Relaxed structures from a DFT study of Ti on B's site at the perfect screw dislocation in BN (F-43m)

They can include metastable forms and reference structures, such as a clean host or a free molecule. Learned potentials proposed many of the starting structures, and made any amorphous part.

The defect in the dipole's cell (B287N288Ti, net moment 1 μB), relaxed in r2SCAN:
576
Lattice="13.5706 -12.5353 1.2763 13.1723 12.5353 -1.2763 0 0 10.2107" pbc="T T T"
N 7.863 5.992 -0.607
B 9.341 6.498 -0.485
N 9.367 8.049 -0.457
N 10.829 3.834 -0.357
N 12.049 5.871 -0.373
N 16.794 6.024 -0.356
B 18.274 6.554 -0.432
N 15.326 3.927 -0.276
B 12.279 4.373 -0.325
B 16.794 4.466 -0.329
Ti 13.769 6.524 -0.304
N 13.824 8.372 -0.252
B 10.847 8.582 -0.34
B 15.303 8.696 -0.267
N 10.846 10.142 -0.251
N 13.874 1.821 -0.158
B 15.332 2.361 -0.193
N 15.295 10.245 -0.193
B 12.295 10.707 -0.165
N 12.475 -0.293 0.03
B 9.499 0.186 0.009
B 25.084 0.238 0.01
B 2.741 0.297 0.026
B 13.915 0.251 -0.018
B 16.923 -1.81 0.192
N 8.147 -0.392 0.246
B 7.045 0.384 0.244
N 2.705 1.86 0.169
N 11.049 -2.401 0.253
B 4.155 2.402 0.253
N 4.154 3.955 0.341
B 19.944 -3.901 0.51
N 19.943 -2.338 0.461
B 8.083 -1.863 0.482
N 7.123 1.861 0.507
B 22.022 2.333 0.483
N 22.014 3.895 0.513
B 5.63 4.476 0.458
B 7.116 6.534 0.604
B 6.579 -3.9 0.766
N 6.575 -2.337 0.814
B 21.455 -1.859 0.796
N 20.503 1.864 0.769
B 8.637 2.322 0.791
N 8.621 3.885 0.764
B 19.017 4.475 0.819
N 19.024 6.027 0.797
N 5.093 -4.419 0.866
N 17.539 3.949 0.938
B 10.1 4.395 0.866
N 10.062 5.964 0.861
B 11.525 6.481 0.92
N 11.593 8.061 0.941
N 21.524 -0.386 1.032
B 20.42 0.386 1.031
B 17.533 2.393 1.024
N 13.098 3.907 0.995
B 14.603 4.416 1.032
B 16.092 6.534 0.989
N 16.041 8.118 0.974
B 13.063 8.677 1.025
B 3.566 -1.778 1.088
N 11.657 1.791 1.078
N 16.082 1.843 1.107
B 13.117 2.335 1.077
N 13.038 10.218 1.114
B 14.513 10.736 1.132
N 25.842 -0.272 1.247
N 14.711 5.933 1.179
N 10.289 -0.322 1.342
N 14.671 -0.265 1.299
N 3.505 -0.215 1.257
N 19.069 -0.208 1.294
B 11.716 0.221 1.265
B 22.877 0.197 1.267
B 0.542 0.269 1.296
B 4.925 0.333 1.336
B 16.113 0.278 1.25
B 14.708 -1.832 1.431
N 11.857 -10.729 1.473
B 13.316 -10.188 1.474
B 13.266 -3.937 1.549
N 13.253 -2.374 1.469
N 17.689 -2.329 1.547
B 10.299 -1.88 1.526
N 4.905 1.885 1.527
N 13.3 -8.624 1.555
B 14.767 -8.086 1.56
N 14.762 -6.525 1.587
B 11.801 -6.032 1.633
B 16.235 -5.99 1.611
N 11.798 -4.474 1.605
N 16.23 -4.428 1.587
B 17.706 -3.898 1.628
B 19.158 -1.797 1.579
N 22.799 1.781 1.602
B 10.329 -8.12 1.688
N 10.323 -6.562 1.708
N 8.838 -2.42 1.703
B 6.361 2.412 1.709
N 19.202 -6.508 1.757
B 8.832 -3.95 1.774
N 6.379 3.946 1.784
B 7.337 -6 1.949
N 20.696 -4.445 1.871
B 21.261 4.44 1.877
N 7.336 -4.444 1.957
N 19.766 3.944 2.047
B 7.871 4.437 1.953
N 7.862 5.993 1.953
B 22.195 -3.951 2.055
N 22.206 -2.419 2.127
B 19.741 2.408 2.12
B 9.344 6.498 2.083
B 18.294 6.555 2.133
N 9.368 8.05 2.099
B 4.345 -3.891 2.204
N 9.424 1.776 2.227
N 10.871 3.883 2.197
B 12.351 4.418 2.238
B 16.808 4.46 2.235
N 12.347 5.979 2.207
N 16.842 6.028 2.224
B 10.848 8.58 2.214
N 4.325 -2.317 2.284
B 23.667 -1.876 2.305
B 5.791 -1.791 2.252
N 18.281 1.874 2.303
B 10.892 2.313 2.278
N 15.338 3.894 2.302
B 13.85 6.51 2.296
N 13.819 8.094 2.276
B 15.289 8.63 2.281
N 10.844 10.14 2.303
N 13.876 1.818 2.397
B 15.339 2.348 2.371
N 15.267 10.199 2.359
B 12.296 10.705 2.396
N 23.66 -0.315 2.488
N 1.3 -0.243 2.535
N 5.699 -0.201 2.535
B 13.916 0.251 2.535
B 18.295 0.318 2.494
N 12.475 -0.293 2.583
N 16.87 -0.241 2.573
B 9.506 0.193 2.562
B 25.085 0.236 2.567
B 2.742 0.297 2.58
N 14.071 -10.702 2.709
B 15.526 -10.161 2.745
B 12.503 -1.858 2.722
B 16.923 -1.811 2.744
N 2.706 1.859 2.723
B 11.093 -10.213 2.825
N 15.513 -8.6 2.827
N 14.012 -4.451 2.837
B 15.481 -3.914 2.83
N 11.049 -2.4 2.805
N 15.464 -2.349 2.751
N 8.153 -0.385 2.798
B 7.049 0.389 2.798
B 4.156 2.403 2.806
N 11.078 -8.644 2.906
B 12.552 -8.11 2.864
B 16.98 -8.062 2.882
N 12.546 -6.549 2.887
N 16.979 -6.506 2.91
B 14.018 -6.012 2.863
B 11.053 -3.956 2.892
N 4.155 3.956 2.895
B 9.579 -6.033 3.031
B 18.457 -5.98 2.986
N 9.578 -4.484 3.008
N 18.456 -4.421 2.964
N 19.943 -2.338 3.014
B 8.086 -1.858 3.034
B 22.023 2.332 3.036
B 5.63 4.477 3.012
B 19.944 -3.901 3.063
N 7.128 1.866 3.06
N 22.016 3.895 3.066
N 8.091 -6.54 3.158
B 7.117 6.535 3.159
B 6.583 -3.897 3.32
B 21.455 -1.86 3.349
N 20.504 1.863 3.322
B 8.646 2.331 3.344
N 8.634 3.894 3.315
N 5.1 -4.416 3.421
N 6.578 -2.334 3.368
B 10.123 4.411 3.415
B 19.024 4.473 3.373
N 10.114 5.971 3.395
N 19.038 6.026 3.355
N 13.104 3.903 3.549
N 17.546 3.944 3.493
B 11.598 6.501 3.468
B 16.059 6.544 3.508
N 11.596 8.062 3.499
N 16.039 8.11 3.523
B 3.554 -1.801 3.64
N 21.524 -0.386 3.584
B 20.421 0.385 3.584
N 11.66 1.796 3.631
B 13.12 2.335 3.63
B 17.538 2.388 3.579
B 14.579 4.433 3.555
N 14.574 6.006 3.556
B 13.067 8.605 3.561
N 13.051 10.171 3.642
N 16.086 1.835 3.663
B 14.508 10.711 3.678
N 25.841 -0.273 3.808
N 3.497 -0.229 3.809
N 19.07 -0.21 3.846
B 11.717 0.223 3.817
B 22.877 0.196 3.821
B 16.116 0.274 3.805
N 10.291 -0.32 3.895
N 14.672 -0.267 3.852
B 0.542 0.267 3.852
B 4.922 0.326 3.888
N 11.858 -10.73 4.027
B 13.316 -10.189 4.028
N 13.253 -2.375 4.022
B 14.709 -1.833 3.984
N 13.3 -8.625 4.108
B 14.767 -8.087 4.114
N 14.762 -6.525 4.14
N 16.23 -4.428 4.14
B 13.266 -3.937 4.102
N 17.689 -2.331 4.1
B 10.3 -1.879 4.079
B 19.158 -1.798 4.131
N 4.904 1.882 4.079
B 10.33 -8.121 4.24
B 11.802 -6.032 4.185
B 16.234 -5.99 4.164
N 11.798 -4.474 4.157
B 17.706 -3.899 4.181
N 22.799 1.781 4.155
N 10.325 -6.562 4.261
N 19.202 -6.508 4.311
B 8.834 -3.949 4.327
N 8.84 -2.418 4.255
B 6.363 2.412 4.261
N 6.382 3.947 4.335
N 20.696 -4.444 4.425
B 21.264 4.439 4.43
B 7.344 -6 4.505
N 7.339 -4.443 4.511
B 7.879 4.44 4.503
N 7.876 5.995 4.499
B 22.196 -3.95 4.608
N 19.77 3.942 4.599
B 9.37 6.501 4.625
N 9.373 8.051 4.649
N 22.205 -2.418 4.681
B 19.744 2.406 4.672
N 10.875 3.886 4.749
N 16.802 6.024 4.75
B 18.282 6.554 4.673
B 4.344 -3.895 4.755
N 4.32 -2.324 4.835
B 5.789 -1.793 4.804
N 9.425 1.778 4.779
B 10.893 2.315 4.83
N 15.327 3.917 4.829
B 12.351 4.419 4.79
B 16.798 4.462 4.776
N 12.343 5.983 4.765
B 13.825 6.518 4.795
N 13.814 8.088 4.825
B 10.85 8.581 4.765
B 15.285 8.624 4.831
B 23.667 -1.877 4.858
N 13.877 1.818 4.948
N 18.284 1.871 4.855
B 15.335 2.352 4.912
N 10.847 10.137 4.854
N 15.265 10.192 4.91
B 12.301 10.684 4.938
N 23.66 -0.316 5.041
B 18.296 0.315 5.047
N 1.297 -0.256 5.085
N 12.476 -0.292 5.135
N 5.696 -0.204 5.088
N 16.872 -0.246 5.126
B 9.506 0.194 5.114
B 13.917 0.25 5.087
B 25.085 0.234 5.12
B 2.739 0.288 5.132
N 14.071 -10.704 5.264
B 15.526 -10.162 5.299
N 15.464 -2.351 5.303
B 12.503 -1.858 5.275
B 16.924 -1.813 5.297
B 7.048 0.388 5.35
N 2.705 1.855 5.275
B 11.093 -10.214 5.379
N 15.513 -8.6 5.38
B 12.552 -8.111 5.417
B 16.98 -8.063 5.434
N 12.546 -6.549 5.44
B 14.018 -6.013 5.416
N 14.012 -4.451 5.39
B 11.054 -3.955 5.445
B 15.481 -3.914 5.383
N 11.05 -2.4 5.358
N 8.152 -0.385 5.351
B 4.155 2.4 5.358
N 4.155 3.954 5.446
N 11.078 -8.645 5.459
N 16.978 -6.506 5.463
B 18.456 -5.98 5.538
N 18.456 -4.42 5.517
B 9.581 -6.033 5.584
N 9.58 -4.484 5.56
B 19.943 -3.9 5.616
N 19.942 -2.337 5.566
B 8.086 -1.859 5.587
N 7.127 1.865 5.611
B 22.023 2.333 5.589
N 22.016 3.895 5.619
B 5.631 4.476 5.562
N 8.096 -6.541 5.711
B 7.121 6.535 5.705
B 6.582 -3.899 5.871
N 6.575 -2.336 5.92
B 21.454 -1.859 5.901
N 20.504 1.863 5.876
B 8.645 2.331 5.895
N 8.633 3.893 5.865
B 19.022 4.472 5.92
N 10.111 5.972 5.943
N 19.032 6.025 5.897
N 5.096 -4.42 5.971
N 17.544 3.942 6.035
B 10.121 4.411 5.965
N 14.571 6.001 6.033
B 11.595 6.5 6.019
B 16.055 6.541 6.036
N 21.523 -0.385 6.137
B 20.42 0.387 6.138
B 17.537 2.386 6.126
N 13.102 3.9 6.097
B 14.578 4.428 6.083
N 11.596 8.061 6.054
N 16.037 8.107 6.071
B 13.066 8.602 6.112
B 3.551 -1.806 6.191
N 11.659 1.795 6.182
N 16.087 1.829 6.205
B 13.119 2.333 6.181
N 13.051 10.169 6.191
B 14.508 10.71 6.229
N 10.29 -0.321 6.447
N 14.672 -0.269 6.403
N 25.844 -0.283 6.353
N 3.495 -0.233 6.361
N 19.069 -0.209 6.4
B 11.717 0.222 6.37
B 22.876 0.196 6.372
B 0.542 0.26 6.401
B 4.92 0.323 6.44
B 16.116 0.272 6.353
B 14.709 -1.834 6.536
N 11.857 -10.73 6.581
B 13.316 -10.19 6.581
N 13.253 -2.375 6.574
B 10.3 -1.88 6.631
N 4.902 1.879 6.631
N 13.299 -8.625 6.661
B 14.767 -8.087 6.666
N 14.762 -6.525 6.693
B 11.802 -6.032 6.738
B 16.234 -5.99 6.717
N 11.798 -4.474 6.71
N 16.23 -4.428 6.693
B 13.266 -3.937 6.655
B 17.706 -3.898 6.734
N 17.689 -2.33 6.653
B 19.158 -1.797 6.685
N 22.799 1.781 6.708
B 10.33 -8.12 6.794
N 10.325 -6.561 6.814
N 8.839 -2.419 6.807
B 6.36 2.409 6.812
N 19.204 -6.508 6.86
B 8.833 -3.95 6.879
N 6.379 3.944 6.886
N 20.697 -4.444 6.975
B 21.261 4.44 6.982
N 7.863 5.995 7.042
B 7.342 -6.001 7.053
N 7.337 -4.444 7.062
B 7.871 4.437 7.051
B 22.197 -3.949 7.159
N 22.206 -2.417 7.231
B 19.741 2.409 7.226
N 19.765 3.944 7.151
B 9.345 6.499 7.165
B 18.288 6.551 7.214
N 9.368 8.052 7.199
B 4.342 -3.897 7.307
N 9.421 1.775 7.331
N 10.868 3.882 7.3
B 12.347 4.414 7.34
B 16.804 4.455 7.317
N 12.338 5.976 7.316
N 16.828 6.022 7.276
B 13.845 6.502 7.296
B 10.848 8.582 7.316
N 4.319 -2.326 7.387
B 23.667 -1.876 7.408
B 5.788 -1.795 7.356
N 18.281 1.874 7.408
B 10.89 2.311 7.382
N 15.338 3.88 7.354
N 13.819 8.086 7.381
B 15.287 8.624 7.384
N 10.845 10.142 7.404
N 13.875 1.813 7.498
B 15.339 2.341 7.452
N 15.266 10.195 7.462
B 12.296 10.705 7.481
N 1.297 -0.256 7.636
N 23.66 -0.315 7.592
N 5.694 -0.207 7.639
B 13.915 0.248 7.639
B 18.295 0.319 7.6
N 12.475 -0.295 7.687
N 16.87 -0.241 7.679
B 9.504 0.191 7.667
B 25.084 0.236 7.667
B 2.738 0.287 7.684
N 14.071 -10.707 7.815
B 12.503 -1.859 7.827
N 2.704 1.854 7.827
B 11.093 -10.212 7.93
B 15.525 -10.165 7.85
N 15.513 -8.602 7.932
N 14.012 -4.451 7.942
B 15.481 -3.914 7.936
N 11.049 -2.402 7.91
N 15.464 -2.349 7.857
B 16.923 -1.811 7.85
N 8.15 -0.387 7.903
B 7.045 0.384 7.902
B 4.154 2.399 7.91
N 11.077 -8.644 8.011
B 12.551 -8.11 7.969
B 16.981 -8.064 7.986
N 12.546 -6.548 7.993
N 16.979 -6.506 8.015
B 14.018 -6.012 7.968
B 11.053 -3.956 7.997
N 4.154 3.953 7.998
B 9.579 -6.033 8.136
B 18.458 -5.981 8.089
N 9.578 -4.485 8.113
N 18.457 -4.421 8.069
N 19.943 -2.337 8.119
B 8.085 -1.86 8.139
B 22.022 2.333 8.142
B 5.63 4.475 8.115
B 19.944 -3.9 8.167
N 7.122 1.861 8.163
N 22.014 3.895 8.171
N 8.091 -6.541 8.263
B 7.117 6.535 8.257
B 6.581 -3.9 8.423
N 20.503 1.864 8.428
B 8.636 2.322 8.445
N 8.62 3.885 8.415
N 14.692 5.909 8.412
N 5.096 -4.42 8.521
N 6.576 -2.336 8.472
B 21.454 -1.858 8.453
B 10.096 4.397 8.509
B 19.016 4.475 8.476
N 10.056 5.967 8.467
N 19.023 6.026 8.453
N 13.094 3.899 8.646
N 17.538 3.948 8.591
B 14.603 4.405 8.6
B 11.516 6.478 8.551
B 16.079 6.527 8.559
N 11.592 8.061 8.611
N 16.035 8.111 8.623
B 3.552 -1.804 8.744
N 21.523 -0.385 8.689
B 20.42 0.387 8.69
N 11.655 1.788 8.734
B 13.116 2.331 8.733
B 17.533 2.393 8.681
B 13.064 8.664 8.66
N 13.04 10.213 8.725
N 16.082 1.842 8.763
B 14.513 10.734 8.779
N 25.84 -0.27 8.899
N 3.495 -0.231 8.913
B 11.715 0.218 8.921
B 22.876 0.197 8.924
B 16.113 0.278 8.909
N 10.288 -0.325 9
N 14.671 -0.266 8.957
N 19.069 -0.208 8.952
B 0.541 0.268 8.95
B 4.92 0.324 8.992
N 11.857 -10.728 9.131
B 13.315 -10.188 9.131
N 13.253 -2.375 9.127
B 14.708 -1.833 9.089
N 13.299 -8.624 9.213
B 14.767 -8.087 9.218
N 14.762 -6.525 9.245
N 16.23 -4.428 9.245
B 13.266 -3.937 9.207
N 17.689 -2.329 9.206
B 10.299 -1.882 9.183
B 19.158 -1.796 9.237
N 4.902 1.879 9.184
B 10.329 -8.12 9.346
B 11.801 -6.032 9.291
B 16.235 -5.99 9.269
N 11.798 -4.474 9.263
B 17.706 -3.898 9.286
N 22.798 1.782 9.26
N 10.324 -6.561 9.367
N 19.203 -6.509 9.414
B 8.832 -3.951 9.432
N 8.838 -2.421 9.36
B 6.359 2.408 9.366
N 6.378 3.943 9.44
N 20.696 -4.445 9.528
B 21.26 4.44 9.535
B 7.337 -6 9.608
N 7.335 -4.445 9.615
B 7.869 4.434 9.607
B 22.195 -3.95 9.71
N 19.764 3.945 9.704
N 22.206 -2.418 9.785
B 19.74 2.409 9.778
B 4.341 -3.895 9.859
N 4.323 -2.322 9.939
B 5.79 -1.794 9.907
N 9.411 1.758 9.885
B 10.871 2.291 9.934
B 23.668 -1.875 9.961
N 18.28 1.876 9.961
N 23.66 -0.314 10.145
N 1.299 -0.243 10.187
N 5.696 -0.205 10.191
N 16.87 -0.24 10.232
B 18.294 0.32 10.153
N 14.071 -10.702 10.366
B 15.525 -10.162 10.402
N 15.464 -2.349 10.409
B 12.503 -1.858 10.38
B 11.093 -10.212 10.483
N 15.513 -8.6 10.484
B 12.551 -8.11 10.521
B 16.981 -8.063 10.539
N 12.546 -6.548 10.546
B 14.018 -6.012 10.521
N 14.012 -4.45 10.495
B 15.481 -3.914 10.488
N 11.077 -8.644 10.564
N 16.979 -6.506 10.568
B 18.457 -5.981 10.643
N 18.457 -4.421 10.622
B 11.053 -3.956 10.55
B 9.578 -6.033 10.689
N 9.578 -4.485 10.665
N 8.089 -6.54 10.816
